DFT results

* TiAg2 (P6/mmm), Cd on the Ag site, sublattice concentration 1/18: r²SCAN average DOS within approximately ±0.4 eV of the Fermi level 0.733 states/eV per atom
* Sr6ZnIn (C2/m): HSE06 average DOS within approximately ±0.4 eV of the Fermi level 0.725 states/eV per atom
* Nb2W2S3Se5 (Pm): rVV10 average DOS within approximately ±0.4 eV of the Fermi level 0.457 states/eV per atom
* Sc6Sb5Se (C2/m), neutral vacancy on the Sc sublattice (site 1 of 2), 36 atoms per supercell: r²SCAN average DOS within approximately ±0.4 eV of the Fermi level 0.216 states/eV per atom
* Zr2VS4Te2 (Cm), neutral H interstitial, 27 atoms per supercell: r2SCAN+D3(BJ) average DOS within approximately ±0.4 eV of the Fermi level 0.268 states/eV per atom, near-EF spin polarization 57.46 %, total spin moment ms of the cell 4.94 Bohr magnetons, maximum site-projected spin moment 1.715 Bohr magnetons
* ZrWN2 (P-6m2): HISS average DOS within approximately ±0.4 eV of the Fermi level 0.282 states/eV per atom
* ZrNb2P (Cmcm), Ta on the Nb site, sublattice concentration 1/12: MS0 average DOS within approximately ±0.4 eV of the Fermi level 0.492 states/eV per atom
* Sc9ZrIn2 (P4/mmm): revTPSS average DOS within approximately ±0.4 eV of the Fermi level 1.357 states/eV per atom
* YbCu4Al8 (Immm), neutral vacancy on the Al sublattice (14-fold site), 26 atoms per supercell: PBEsol (remark: doubtful: it relaxed to a cell whose proportions differ from the given one's by over 8%) average DOS within approximately ±0.4 eV of the Fermi level 0.763 states/eV per atom
* niobium monosulfide (NbS) (P-3m1), Mo on the Nb site, sublattice concentration 1/18: r2SCAN+SOC average DOS within approximately ±0.4 eV of the Fermi level 0.610 states/eV per atom
* V4Ga3Si5 (P1): r²SCAN average DOS within approximately ±0.4 eV of the Fermi level 0.459 states/eV per atom
* Hf3Ti4N7 (R-3m): r2SCAN+SOC average DOS within approximately ±0.4 eV of the Fermi level 0.360 states/eV per atom
* Ta2CrMn3 (R-3m), Zn on the Mn site, with 16.7% zinc: optPBE-vdW average DOS within approximately ±0.4 eV of the Fermi level 1.097 states/eV per atom, near-EF spin polarization 7.62 %, total spin moment ms of the cell 3.017 Bohr magnetons, maximum site-projected spin moment 1.328 Bohr magnetons
* Ni3Sb (Pm-3n): r²SCAN (remark: doubtful: the average over energy may be far from the value at the Fermi level itself, and can even change the other way) average DOS within approximately ±0.4 eV of the Fermi level 1.096 states/eV per atom
* Cu13Zn3 (P-6m2): BEEF-vdW average DOS within approximately ±0.4 eV of the Fermi level 0.276 states/eV per atom
* PdPtSn4 (P4/mmm): r2SCAN-L average DOS within approximately ±0.4 eV of the Fermi level 0.419 states/eV per atom, alloy formation enthalpy from the Fm-3m parent compounds PtSn2 and PdSn2 4.185 meV atom⁻¹